Calculated properties

Formula & Symmetry & Case & Theory & Remark & Result \\
\hline
4H-SiC & - & Re_C center, polytype 4H, Re relaxed away from the quasi-cubic C position, defect charge +1, 2 unpaired electrons, 1×10²⁰ defects per cm³, phonon scattering by carriers excluded, mean over directions & r²SCAN + T-matrix and Boltzmann transport & this method missed its lab check on dopants that give free carriers; the defect's scattering is probably a little low; leaves out scattering by the defect's spin or reorientation & lattice thermal conductivity at 300 K (free paths limited by boundaries to 20 nm) 21.8 W/(m K); lattice thermal conductivity at 300 K (free paths limited by boundaries to 100 nm) 40.9 W/(m K); lattice thermal conductivity at 300 K (free paths limited by boundaries to 1000 nm) 59.3 W/(m K) \\
ZnInGaO4 & R3m & vanadium atom occupying an In lattice site, ordered supercell, q = +1, 1 unpaired e⁻, free carriers excluded as phonon scatterers, 1×10²⁰ defects/cm³, averaged over all directions & r²SCAN + T-matrix and Boltzmann transport & this method missed its lab check on dopants that give free carriers; the defect's scattering is probably a little low; leaves out scattering by the defect's spin or reorientation; the change in the bonds probably reaches beyond the atoms calculated; the real, disordered material conducts heat much less well & lattice thermal conductivity at 300 K (with only the defect's force-constant change) 20.5 W/(m K) \\
monoclinic Ga2O3 & - & Al_i center, charge state +3, free-carrier scattering neglected, directionally averaged & r²SCAN + T-matrix and Boltzmann transport & this method missed its lab check on dopants that give free carriers; the defect's scattering is probably a little low & lattice thermal conductivity at 300 K (1e17 defects/cm³) 18.7 W/(m K); lattice thermal conductivity at 300 K (1e18 defects/cm³) 18.6 W/(m K); lattice thermal conductivity at 300 K (1e19 defects/cm³) 17.5 W/(m K); lattice thermal conductivity at 300 K (1e20 defects/cm³) 12.5 W/(m K); lattice thermal conductivity at 300 K (1e21 defects/cm³) 6.25 W/(m K) \\